DFT results

| Compound | Case | Theory | Remark | Result |
|---|---|---|---|---|
| biaxially strained H-covered Si(001)-(2×1), ε = −3.0% | reaction C (second layer) + Si (top layer) → C (top layer) + Si (second layer) (direct exchange between the top two layers; the two bonded atoms swap places directly, with no adatom or vacancy to help), periodic surface cell, 2.22 nm² | RPBE//r2SCAN+rVV10 | not checked against measurements | reaction energy, E(products) − E(reactants) -0.22 eV |
| a-SiO2 slab with 4.1 surface OH per nm² | reaction [C2H3O2]* + Hf(NMe2)4 → NMe2* + [C2H3O2]Hf(NMe2)3 (Hf(NMe2)4 = tetrakis(dimethylamido)hafnium) at a full inhibitor layer of acetic acid (bound by AcOH + OH* → C2H3O2* + H2O; 3.4 per nm²), less one molecule per cell,, simulation cell cross-section 1.45 nm² | r2SCAN+rVV10 | not checked against measurements; one patch of a glass that a learned potential made; the slab has a lower form | final-state energy with products adsorbed, relative to reactants at infinite separation -1.61 eV; net reaction energy with reactants and products at infinite separation -0.63 eV |
| SiH2Cl2* ⟶ SiHCl2* + H* at the Si-terminated (011) facet of RhSi (MnP structure type, lattice constants b < a < c) | - | optB88-vdW//rev-vdW-DF2 | not checked against measurements | reaction energy at infinite separation of the adsorbed species -1.14 eV |
| elementary step CH2CC* → CHCC* + H* at the Co/Si-terminated (100) surface of CoSi | - | RPBE//rev-vdW-DF2 | not checked against measurements | reaction energy at infinite separation of the adsorbed species 0.35 eV |
| reaction Mo(CH2CHCH2)Cp(CO)2* + H* → Mo(CH2CHCH2)(CO)2* + CpH* on Mo(110) | - | RPBE//rev-vdW-DF2 | this method puts whole depositions too far uphill | reaction energy at infinite separation of the adsorbed species 0.21 eV |
| elementary step CH3C(C)CH* + O* → CH3C(C)C* + OH* on Ru(0001) | - | rev-vdW-DF2 | not checked against measurements | reaction energy at infinite separation of the adsorbed species 0.80 eV |
| hydroxylated monoclinic ZrO2(-111), with 4.5 bridging OH per nm² | etch step *Zr + *OH + HCl(g) → *Zr-Cl + H2O(g) (HCl turning OH into H2O), 1.33 nm² cell | ωB97M-V//r2SCAN+rVV10 | not checked against measurements | reaction energy ΔE = E(separated products) − E(separated reactants) -0.50 eV; lowest reaction energy found among the sites, separated reactants to separated products -0.67 eV; ΔE_rxn (separated reactants → adsorbed products, before desorption) -1.76 eV; E_des of the gaseous product 1.26 eV |
| cyclo[CH(O)CHCHCHCHCH]* decomposition to C6H6* and adsorbed atomic oxygen on the (211) surface of iridium | - | r2SCAN+rVV10//rev-vdW-DF2 | not checked against measurements | reaction energy at infinite separation of the adsorbed species -1.17 eV |
| amorphous Si3N4 with 4.3 NH2 and 4.3 NH per nm² | reaction [C2H3O2]* + Hf(NEtMe)4 → NEtMe* + [C2H3O2]Hf(NEtMe)3 (Hf(NEtMe)4 = tetrakis(ethylmethylamido)hafnium) at a full inhibitor layer of acetic acid (bound by AcOH + NH2* → C2H3O2* + NH3; 4.3 per nm²), 1.16 nm² cell | ωB97M-V//r2SCAN+rVV10 | not checked against measurements; its edge-sharing tetrahedra may be unusually reactive; one patch of a glass that a learned potential made; the slab has a lower form | final-state energy with products adsorbed, relative to reactants at infinite separation -1.57 eV; net reaction energy with reactants and products at infinite separation -0.71 eV |
| the reaction AlHF2* → AlHF* + F* on Al-terminated RuAl(100) | - | rev-vdW-DF2 | this method puts whole depositions too far uphill | reaction energy at infinite separation of the adsorbed species 0.50 eV |
| bare TiN(100) slab | reaction Ru(dmbd)(CO)3 → Ru(dmbd)(CO)2* + CO* (Ru(dmbd)(CO)3 = tricarbonyl(2,3-dimethylbutadiene)ruthenium) at a full inhibitor layer of trimethoxy(propyl)silane (bound by Si(nPr)(OMe)3 → SiC5H13O2* + CH3O*; 1.7 per nm²), simulation cell cross-section 1.78 nm² | r2SCAN+rVV10 | not checked against measurements | final-state energy with products adsorbed, relative to reactants at infinite separation 0.14 eV |
| H–Si(110) (every top-layer Si singly H-terminated) | reaction SiH3Me → SiH2Me* + H* (opening one of the surface's Si-Si bonds; SiH3Me = methylsilane), simulation cell cross-section 1.25 nm² | ωB97M-V//r2SCAN+rVV10 | not checked against measurements | final-state energy with products adsorbed, relative to reactants at infinite separation 0.74 eV |
| otherwise H-passivated C(111) diamond surface | reaction C2H4(g) → C2H4* (addition to dangling bonds; one C atom bonds to each site) at two neighbouring top atoms (bare C and bare C), periodic surface cell, 0.88 nm² | rev-vdW-DF2//r2SCAN+rVV10 | not checked against measurements; a structure isn't fully relaxed; its electronic state is in doubt | reaction energy relative to the separated reactants -4.13 eV |
| the reaction AlH2(N(CH3)2)* → AlH(N(CH3)2)* + H* on W(110) | - | RPBE//rev-vdW-DF2 | this method puts whole depositions too far uphill | reaction energy at infinite separation of the adsorbed species -0.20 eV |
| surface decomposition of SiHCl2* to SiCl2* + H* on the Si termination of NbSi2(10-12) | - | rev-vdW-DF2 | not checked against measurements | reaction energy at infinite separation of the adsorbed species -0.21 eV |
| a-HfO2 slab with 6.7 surface OH per nm² | reaction [C6H13S]* + Hf(NMe2)4 → NMe2* + [C6H13S]Hf(NMe2)3 (Hf(NMe2)4 = tetrakis(dimethylamido)hafnium) at a full inhibitor layer of hexanethiol (bound by HexSH + OH* → C6H13S* + H2O; 4.2 per nm²), simulation cell cross-section 1.19 nm² | HSE06-D3(BJ)//r2SCAN+rVV10 | not checked against measurements; one patch of a glass that a learned potential made; the separated products may be too high | net reaction energy with reactants and products at infinite separation 1.92 eV |